Computed values

[r2SCAN+rVV10] K5CuAs2 (P63/mmc) (remark: elastically unstable): 11 component of the elastic stiffness tensor in Voigt notation = 35.8 GPa, 12 component of the elastic stiffness tensor in Voigt notation = 15.8 GPa, 13 component of the elastic stiffness tensor in Voigt notation = 5.5 GPa, 33 component of the elastic stiffness tensor in Voigt notation = 51.4 GPa, 44 component of the elastic stiffness tensor in Voigt notation = -0.7 GPa
[r2SCAN+U] trigonal CeCl6LiSn (#163): energy above the hull (EAH) = 58 meV atom⁻¹, ρ = 3.18 g/cm3
[r2SCAN] tetragonal AlRh2Zn (#123): plasma frequency = 5.96 eV, √⟨v_F²⟩ = 8.26 ×10⁵ m/s, ρ0λ product = 11.9 ×10⁻¹⁶ Ω m², lowest Drude plasma frequency = 5.46 eV, highest plasma frequency ωp in any direction = 6.20 eV, ρλ product along the best axis = 11.1 ×10⁻¹⁶ Ω m²
[r2SCAN] ZrTa2Pd9 (I4/mmm): calculated band gap with SOC = 0.00 eV